Calculated properties

| Crystal | Symmetry | Case | Functional | −eΔφ across the fault, going toward the cation face (φ = electrostatic potential) [eV] |
|---|---|---|---|---|
| gallium nitride GaN | F-43m | extrinsic stacking fault on (111) | LDA on r2SCAN geometries | 0.160 |
| cadmium telluride CdTe | F-43m | twin lamella three spacings thick on (111), both interfaces combined | LDA on r2SCAN geometries | 0.004 |
| SiC | P63mc | double Shockley stacking fault (6,2) on (0001), 4H, Zhdanov symbol counted toward the Si-face, out-of-plane strain ε⊥ = +3% (tensile), enthalpy at the corresponding fixed stress | PBEsol on r2SCAN geometries | -0.181 |
| BN | F-43m | intrinsic stacking fault on (111), compressed by 3% perpendicular to the plane, with the work term for that constant stress included | PBEsol on r2SCAN geometries | 0.096 |